Computed values

the gas-phase dissociative ionization e⁻ + AlMe2(OtBu) → AlMe(OtBu)⁺ + CH3 + 2 e⁻
functional: B2GP-PLYP-D3(BJ)//ωB97X-D3(BJ)
remark: not checked against measurements
thermochemical threshold at 0 K: 9.57 eV